Within PBEsol on HSE06 geometries, a N–Y defect pair (NO–YGe) in α-quartz GeO2 (charge 0, spin 1, about C1 symmetry) (remark: such values missed their lab check; not corrected for spin contamination; values under 150 MHz may be the supercell's) is found to have a spin-spin contribution to the zero-field splitting D of 45029 MHz and a spin-spin ZFS parameter abs(E_SS) of 100 MHz.